We ran PET-OMAD-S (machine-learned potential) on a nanosheet of Cd2PbBr6 (remark: doubtful: the cell and its end members may not have kept one structure) and found that its mixing energy relative to isostructural PbBr2 and CdBr2 sheets is 8.302 meV atom⁻¹.